DFT results

Crystal; System; Method; Remark; Thermochemical threshold Eth(0 K) [eV]
the gas-phase dissociative electron attachment e⁻ + BrF5 → BrF4⁻ + F; -; PBE0-D3(BJ)//ωB97X-D3(BJ); not checked against measurements; -2.89
the gas-phase dissociative ionization e⁻ + SiCl(NMe2) → SiCl⁺ + NMe2 + 2 e⁻; -; CCSD(T)//ωB97X-D3(BJ); not checked against measurements; 11.39
the gas-phase dissociative electron attachment e⁻ + ScCl3(NCMe) → ScCl3⁻ + MeCN; NCMe: acetonitrile; ωB97M-V//ωB97X-D3(BJ); not checked against measurements; -0.55
gas-phase dissociative electron attachment e⁻ + AlMe2(AsH3) → AlMe(AsH3) + CH3⁻; -; ωB97M-V//ωB97X-D3(BJ); not checked against measurements; 1.87
gas-phase dissociative ionization e⁻ + CuCl(py) → Cu(py)⁺ + Cl + 2 e⁻; py: pyridine; ωB97M-V//ωB97X-D3(BJ); not checked against measurements; 10.38
reaction B2(OH)4(g) + e⁻ → B(OH)2⁺(g) + B(OH)2(g) + 2e⁻; parent molecule: tetrahydroxydiboron; PBE0-D3(BJ)//ωB97X-D3(BJ); not checked against measurements; 11.06
gas-phase ion-pair formation e⁻ + MgMe(OH) → MgMe⁺ + OH⁻ + e⁻; -; B2GP-PLYP-D3(BJ)//ωB97X-D3(BJ); not checked against measurements; 9.57
the gas-phase ion-pair formation e⁻ + AlMe(SiH3) → AlMe⁺ + SiH3⁻ + e⁻; -; PBE0-D3(BJ)//ωB97X-D3(BJ); not checked against measurements; 7.92
the gas-phase dissociative ionization e⁻ + SiBrI3 → SiI3⁺ + Br + 2 e⁻; -; B2GP-PLYP-D3(BJ)//ωB97X-D3(BJ); not checked against measurements; 10.70
gas-phase dissociative electron attachment e⁻ + ZrCpCl3 → ZrCpCl2 + Cl⁻; -; r²SCAN-D4//ωB97X-D3(BJ); not checked against measurements; 1.18
gas-phase dissociative electron attachment e⁻ + ZnMe(NMe2) → Zn(NMe2) + CH3⁻; -; CCSD(T)//ωB97X-D3(BJ); not checked against measurements; 3.28
the gas-phase dissociative electron attachment e⁻ + SiF3O → SiF3⁻ + O; -; CCSD(T)//ωB97X-D3(BJ); not checked against measurements; 2.56
gas-phase ion-pair dissociation e⁻ + IrF(CO) → Ir(CO)⁺ + F⁻ + e⁻; -; B2GP-PLYP-D3(BJ)//ωB97X-D3(BJ); not checked against measurements; 9.43
the gas-phase dissociative ionization e⁻ + As(tBu) → As + tBu⁺ + 2 e⁻; -; B2GP-PLYP-D3(BJ)//ωB97X-D3(BJ); not checked against measurements; 8.76
the gas-phase dissociative electron attachment e⁻ + SiHCl3 → SiHCl2⁻ + Cl; -; PBE0-D3(BJ)//ωB97X-D3(BJ); not checked against measurements; 2.39
gas-phase dissociative electron attachment e⁻ + Te(OMe) → Te + OCH3⁻; -; CCSD(T)//ωB97X-D3(BJ); not checked against measurements; 0.60